Calculations on rutile GeO2 (P42/mnm) doped with H on 1.04% of the O sites (7.5×10²⁰ cm⁻³) (periodic array of neutral dopants, at the undoped r2SCAN lattice, site symmetry mm2) with r2SCAN (remark: not checked against measurements) yield an average H nearest-neighbor distance of 1.972 Å, a smallest interatomic separation between H and its nearest neighbors (NN) of 1.854 Å, a maximum H–ligand bond length of 2.209 Å, a H displacement from the substitutional site of 0.12 Å and a mean nearest-neighbour distance at the substitution site in the pristine host of 1.888 Å.